DFT results

| Crystal | Case | Method | Remark | Result |
|---|---|---|---|---|
| amorphous Ga2O3 | O atom (neighbours Ga at 1.87 Å (which has 4 O), Ga at 1.88 Å (4 O), Ga at 1.92 Å (4 O); 3.11 Å from the defect) at an O vacancy holding one H (charge +1; as H on metal; the missing O was bonded to 3 Ga; nearest metals Ga at 1.9 Å, Ga at 2.2 Å, Ga at 2.3 Å, Ga at 3.3 Å and Ga at 3.7 Å) | r²SCAN | such values missed their lab check; a learned potential made the glass | ¹⁷O QCC (C_Q) 5.15 MHz; η (EFG) 0.51 |
| gas-phase reaction Sn(NEtMe)4 + HF → SnF(NEtMe)3 + HNEtMe | - | PBE0-D3(BJ) | - | size of the imaginary frequency along the reaction coordinate at the transition state 206 cm-1; length of the F-H bond being cleaved at the first-order saddle point 1.155 Å; length of the Sn-N bond being cleaved at the first-order saddle point 2.137 Å; R$_{TS}$(N-H) for bond formation 1.246 Å; R$_{TS}$(Sn-F) for bond formation 2.771 Å |
| gaseous Pd(acac)⁺ | singlet, cation of: (acetylacetonato)palladium | B2GP-PLYP-D3(BJ)//ωB97X-D3(BJ) | - | electronic energy of the triplet state with respect to the singlet state 0.45 eV |
| the reactant complex of the gas-phase ligand exchange ScBr3 + Al(CH3)2Cl → ScBr2Cl + Al(CH3)2Br | singlet | ωB97X-D3(BJ) | - | Sc–Br distance (bond broken in the reaction) 2.54 Å; Sc–Br Mayer BO (bond cleaved in the reaction) 0.73; Al–Cl distance (bond broken in the reaction) 2.11 Å; Al–Cl Mayer BO (bond cleaved in the reaction) 1.17; separation of the scandium and chlorine atoms between which the reaction forms a bond 4.47 Å; scandium-chlorine bond order from Mayer analysis for the bond that the reaction forms 0.00 |
| 4H-SiC | Cl incorporated on the C sublattice (Cl$_\text{C}$), at a hexagonal (h) C lattice site, total spin moment 1 μB in the 0 charge state and 0 μB in the -1 charge state | HISS | such values missed their lab check | energy released on relaxing charge state 0 from the equilibrium geometry of charge state -1 to its own 0.64 eV; Huang–Rhys factor S for relaxation in charge state 0 from the geometry of charge state -1 9.5; ħΩ (charge 0, 0/-1 configuration coordinate) 63 meV; energy released on relaxing charge state -1 from the equilibrium geometry of charge state 0 to its own 0.53 eV; Huang–Rhys factor S for relaxation in charge state -1 from the geometry of charge state 0 7.5; ħΩ (charge -1, 0/-1 configuration coordinate) 65 meV |
| α-cristobalite SiO$_2$(101) surface with 4.9 single silanol groups per nm² | Cl atom (bonded to Zr; accepting an H bond from O; one of 4 alike) of intact adsorbed ZrCl4, surface coverage 0.61 nm⁻² | HSE06 ΔSCF on r2SCAN+rVV10 geometries | its lab check passed, but had no case like this | Cl 2p3/2 core ionization energy (relative to the vacuum level of the surface with no adsorbate, calibrated using one experimental peak) 204.06 eV |
| the gas-phase dissociation GaMe3(C2H4)⁺ → GaMe2(C2H4)⁺ + CH3 | - | ωB97M-V//ωB97X-D3(BJ) | not checked against measurements | dissociation energy D_0 0.46 eV |
| Al(NMe2)3 adsorbed on Ru(0001), with a quarter layer of O in hcp hollows (2×2) | undissociated, 0.99 molecules/nm² | vdW-DF2 | - | shortest bond from adsorbate Al to surface O 1.86 Å |